Computed values

Sc5RhPd3Cu in P4/nmm by DFT (r2SCAN) → energy relative to competing phases 32 meV atom⁻¹, total DOS at the Fermi energy 0.59 per eV per atom
Ca5Ge3H in I4/mcm by DFT (r2SCAN) → magnetic moment per atom 0.1 μB/atom
Ruddlesden-Popper Sr2ZrO4, (100) face by DFT (r2SCAN) → surface energy 1.0 J/m^2
Y5Au2Bi in I4/mcm, neutral vacancy on the bismuth sublattice (VBi) by r2SCAN+rVV10 → change in net magnetic moment per vacancy 0.00 μB
CsTa9W4GaBi4 in Pmma, (001) face by DFT (r2SCAN) → surface energy 0.2 J/m^2
InAlO3 in P63/mmc by DFT (r2SCAN) → mass per unit volume 5.80 g cm⁻³, energy relative to competing phases 32 meV atom⁻¹, cohesion energy 5.45 eV per atom
Cu13O7 in C2/c by r2SCAN+U+rVV10 (remark: the magnetic order is undecided) → largest site-resolved magnetic moment 0.30 μB, magnetization 0.05 T, absolute value of the spin polarization at E_F 100 %, E(lowest non-FM order) − E(FM) 0.0 meV per magnetic atom
CuAl3O6 in P-1 by DFT (r2SCAN) → G 145 GPa, elastic modulus (E) 363 GPa
KNaTiGeO5 in P1 by hybrid DFT (HSE06) → theoretical E_g^dir 5.47 eV, theoretical band gap including spin-orbit coupling 5.43 eV
ordered MgSe0.75S0.25 in I-42m, neutral vacancy on the magnesium sublattice (VMg), under magnesium-rich conditions by r2SCAN+rVV10 → defect formation enthalpy ΔH_f 5.9 eV
KCuZrTeSe2 in Cmcm by DFT (r2SCAN) → E_form -1.2 eV per atom
TlPO2F2 in Cmcm by r2SCAN+rVV10 → magnetic moment per atom 0.0 μB/atom
Fe2Co in P-3m1, (10-10) face by DFT (r2SCAN) → surface energy 2.9 J/m^2
Sr4Al2Sb2Se3 in R-3m by DFT (r2SCAN) → bulk modulus B_0 46 GPa
BaNbBi in I4/mmm by r2SCAN+rVV10 → bulk modulus B_0 29 GPa
CaCeAlSiO6 in R3 by r2SCAN+U → theoretical E_g^dir 1.99 eV